r2SCAN+rVV10 run on SrBr2 (101) (No. 62), terminated by half a plane of Br, with Sr beneath, from the bulk band edges finished: E_vac − E_VBM = 7.78 eV